Simulation summary

Crystal; Case; Theory; Surface energy [J/m^2]
orthorhombic SnPd(100) surface; 6.2 Å thin film; PBE; 1.02